First-principles data

* bare Ge(100) slab with p(2×2) dimer buckling, surface Ge atom (bonded to 3 Ge, and to S of the adsorbate; 0.7 Å below the adsorbate-free surface's top heavy atom) beside reacted SF4 (split into F2S (on Ge) and 2 × F (on Ge)), coverage 0.78 per nm²: r2SCAN+rVV10 (remark: other products may be lower) min. Ge-Ge bond distance 2.44 Å, maximum Ge–Ge bond length 2.56 Å, r(Ge_surf–S_ads) 2.28 Å